When the Ti_Hf–H_i complex in monoclinic HfO2 (charge +1, C1 symmetry, local vibrational mode: the 2nd highest of 2, a bend or wag of H across its bond to O) is calculated with DFT-r2SCAN, the harmonic wavenumber is 969 cm-1.
When gaseous BHF (name: fluorohydridoboron) is calculated with ωB97X-D3(BJ), the harmonic wavenumber (mode 1 of 3 in ascending order) is 1003 cm-1, the harmonic wavenumber (mode 2 of 3 in ascending order) is 1334 cm-1 and the harmonic wavenumber (mode 3 of 3 in ascending order) is 2539 cm-1.
We ran DFT-PBEsol on the band of the Si-O stretch of O bonded to Hf and Si (mixed with the motion of the slab's own bonds; one mode per cell) at the reacting site before the step O-H* + O-HfCl3* → (O)2HfCl2* + HCl (earlier: HfCl4 binds at O-H and loses Cl as HCl) on amorphous SiO2 with 4.1 OH/nm² (supercell cross-section 1.5 nm²) (remark: such values missed their lab check in r2SCAN+rVV10; one small patch, and a learned potential made the glass) and found that its harmonic wavenumber is 1056 cm-1.
When gaseous CBr3⁺ (singlet, cation of: tribromomethyl radical) is calculated with ωB97X-D3(BJ), the harmonic wavenumber (mode 1 of 6 in ascending order) is 182 cm-1, the harmonic wavenumber (mode 2 of 6 in ascending order) is 183 cm-1, the harmonic wavenumber (mode 3 of 6 in ascending order) is 337 cm-1, the harmonic wavenumber (mode 4 of 6 in ascending order) is 443 cm-1, the harmonic wavenumber (mode 5 of 6 in ascending order) is 937 cm-1 and the harmonic wavenumber (mode 6 of 6 in ascending order) is 937 cm-1.
We ran RPBE at r2SCAN's lattice on the As_Si–C_i complex in Si (charge +1, C1 symmetry, local vibrational mode: the 2nd highest of 2, mainly a stretch of Si-C) and found that its harmonic wavenumber (64-site cell, one k-point) is 886 cm-1.
We ran r2SCAN+rVV10 on a gain peak (mostly the symmetric N-H stretch of weakly hydrogen-bonded NH2 bonded to Al; the lower in wavenumber of 2 such) in the infrared difference spectrum (after less before, reacting groups only, field normal to the surface, 20 cm-1 line width) of the step N-H* + MoO2Cl2 → N-MoO2Cl* + HCl on saturated AlN(10-10) with one Al–NH2 bond per topmost Al and one N–H bond per topmost N (supercell cross-section 0.9 nm²) (remark: the product may have lower forms) and found that its harmonic wavenumber is 3434 cm-1.
We ran DFT-PBEsol on the band of the Hf-O stretch of O bonded to C and Hf (mixed with the torsion of NH2 bonded to Si; one mode per cell) at the reacting site after the step N-H* + Hf(MeCp)2Me(OMe) → N-Hf(MeCp)2(OMe)* + CH4 on β-Si3N4(0001) surface terminated with 6.0 NH2 and 6.0 NH per nm² (supercell cross-section 1.5 nm²) (remark: such values missed their lab check in r2SCAN+rVV10; the product may have lower forms; less sure, as it couples to atoms that were held) and found that its harmonic wavenumber is 447 cm-1.
When the band of the O-H stretch of OH bonded to Si (the lower in wavenumber of 2 such; one mode per cell) on amorphous Si2N2O with 1.7 NH2, 3.4 OH and 3.4 NH per nm² (1.2 nm² cell) is calculated with DFT-PBEsol (remark: such values missed their lab check in r2SCAN+rVV10; one small patch, and a learned potential made the glass), the harmonic wavenumber is 3457 cm-1.
When the point defect H_i in tungstenite (WS2) in P6_3/mmc (2H polytype, at the measured lattice, charge -1, Cs symmetry, local vibrational mode: the 2nd highest of 4, a bend or wag of H across its bond to S) is calculated with DFT-PBEsol, the harmonic wavenumber is 721 cm-1.
We ran DFT-r2SCAN on Cl on C's site next to Si on C's site in 4H-SiC in P63mc (4H polytype, charge +1, Cs symmetry, local vibrational mode: the 2nd highest of 3, in a phonon gap) (remark: its lab check passed, but had no case like this; the structure may be metastable in r2SCAN) and found that its harmonic wavenumber is 685 cm-1 and its harmonic wavenumber (³⁰Si in place of ²⁸Si at the defect's Si) is 675 cm-1.
We ran ωB97X-D3(BJ) on gaseous GaFI2⁺ (doublet, cation of: fluorodiiodogallium) and found that its harmonic wavenumber (mode 1 of 6 in ascending order) is 91 cm-1, its harmonic wavenumber (mode 2 of 6 in ascending order) is 109 cm-1, its harmonic wavenumber (mode 3 of 6 in ascending order) is 120 cm-1, its harmonic wavenumber (mode 4 of 6 in ascending order) is 216 cm-1, its harmonic wavenumber (mode 5 of 6 in ascending order) is 261 cm-1 and its harmonic wavenumber (mode 6 of 6 in ascending order) is 781 cm-1.
When gaseous MoOCl⁺ (triplet, cation of: chlorooxomolybdenum) is calculated with ωB97X-D3(BJ), the harmonic wavenumber (mode 1 of 3 in ascending order) is 164 cm-1, the harmonic wavenumber (mode 2 of 3 in ascending order) is 480 cm-1 and the harmonic wavenumber (mode 3 of 3 in ascending order) is 1168 cm-1.
When gaseous Y(OH)⁺ (doublet, cation of: hydroxoyttrium) is calculated with ωB97X-D3(BJ), the harmonic wavenumber (mode 1 of 4 in ascending order) is 465 cm-1, the harmonic wavenumber (mode 2 of 4 in ascending order) is 475 cm-1, the harmonic wavenumber (mode 3 of 4 in ascending order) is 767 cm-1 and the harmonic wavenumber (mode 4 of 4 in ascending order) is 3908 cm-1.
We ran RPBE at r2SCAN's lattice on the F_O–H_i complex in tetragonal HfSiO4 in I4_1/amd (charge 0, C1 symmetry, local vibrational mode: the 2nd highest of 4, a bend or wag of H across its bond to Si) and found that its harmonic wavenumber (96-site cell, one k-point) is 1350 cm-1.
When gaseous SbH2F⁺ (doublet, rearranged, cation of: fluorodihydridoantimony) is calculated with ωB97X-D3(BJ), the harmonic wavenumber (mode 1 of 6 in ascending order) is 264 cm-1, the harmonic wavenumber (mode 2 of 6 in ascending order) is 330 cm-1, the harmonic wavenumber (mode 3 of 6 in ascending order) is 536 cm-1, the harmonic wavenumber (mode 4 of 6 in ascending order) is 719 cm-1, the harmonic wavenumber (mode 5 of 6 in ascending order) is 809 cm-1 and the harmonic wavenumber (mode 6 of 6 in ascending order) is 4010 cm-1.
We ran PBEsol at r2SCAN's lattice on the point defect N_i in alpha-Al2O3 in R-3c (charge -1, C1 symmetry, local vibrational mode: the highest of 2, mainly a stretch of O-N) (remark: its lab check passed, but had no case like this) and found that its harmonic wavenumber is 1003 cm-1.
We ran DFT-r2SCAN on the Fe_Ga–N_i complex in GaN (gallium nitride) (charge -1, Cs symmetry, local vibrational mode: the 2nd highest of 3) (remark: may lie within the host's longitudinal optical band) and found that its harmonic wavenumber is 770 cm-1 and its harmonic wavenumber (¹⁵N in place of ¹⁴N at the defect's N) is 763 cm-1.
When interstitial H in zinc-blende CdTe in F-43m (charge -1, C2v symmetry, local vibrational mode: the highest of 3, an asymmetric Cd-H-Cd stretch) is calculated with PBEsol at r2SCAN's lattice, the harmonic wavenumber (64-site cell, one k-point) is 1135 cm-1.
When interstitial C in β-Ga2O3 in C2/m (charge +4, Cs symmetry, local vibrational mode: the 2nd highest of 4 found about its light atoms) is calculated with PBEsol at r2SCAN's lattice (remark: its lab check passed, but had no case like this; further local modes may be missing), the harmonic wavenumber is 1358 cm-1.
We ran r2SCAN+rVV10 on the band of the symmetric C-H stretch of CH3 bonded to Si (3 modes per cell) at the reacting site after the step O-H* + SiMe3(NMe2) → O-SiMe3* + HNMe2 on In2O3(111) (bixbyite, hydroxylated, 3.4 bridging OH/nm²) (supercell cross-section 1.8 nm²) (remark: such values missed their lab check in r2SCAN+rVV10; noisy force constants; the product may have lower forms) and found that its harmonic wavenumber (intensity-weighted mean) is 2988 cm-1, its anharmonic wavenumber (Morse estimate) is 2859 cm-1 and its harmonic wavenumber with D in place of H is 2147 cm-1.
When the band of the symmetric Mo-N stretch of NH2 bonded to two Mo (mixed with the skeletal bend at Mo bonded to 10 Mo and N; one mode per cell) at the reacting site after the step NH3 → NH2* + H* (NH3 dissociates at a bond to H) on bare Mo(110) (1.1 nm² cell) is calculated with rev-vdW-DF2 (remark: such values missed their lab check in r2SCAN+rVV10; the product may have lower forms), the harmonic wavenumber is 508 cm-1.
When the F_O–H_i complex in monoclinic HfZrO4 (hafnium zirconium oxide) in Pc (polar orthorhombic phase, Hf and Zr in alternate (001) planes, charge 0, at a 3-fold site of O, C1 symmetry, local vibrational mode: the highest of 3) is calculated with DFT-r2SCAN, the harmonic wavenumber is 1559 cm-1, the harmonic wavenumber (96-site cell, one k-point) is 1557 cm-1 and the harmonic wavenumber (D in place of the defect's H) is 1113 cm-1.
When the band of the bend of OH bonded to Ge (the lower in wavenumber of 2 such; one mode per cell) at the reacting site after the step O-H* + SiMe3(NMe2) → O-SiMe3* + HNMe2 on Ge(100)-(2×1) surface made up of H–Ge–Ge–OH dimers with all OH groups on one side of the row (supercell cross-section 1.3 nm²) is calculated with rev-vdW-DF2 (remark: the product may have lower forms), the harmonic wavenumber is 877 cm-1.
When gaseous RuCl3 (name: ruthenium trichloride) is calculated with ωB97X-D3(BJ), the harmonic wavenumber (mode 1 of 6 in ascending order) is 83 cm-1, the harmonic wavenumber (mode 2 of 6 in ascending order) is 89 cm-1, the harmonic wavenumber (mode 3 of 6 in ascending order) is 110 cm-1, the harmonic wavenumber (mode 4 of 6 in ascending order) is 388 cm-1, the harmonic wavenumber (mode 5 of 6 in ascending order) is 435 cm-1 and the harmonic wavenumber (mode 6 of 6 in ascending order) is 444 cm-1.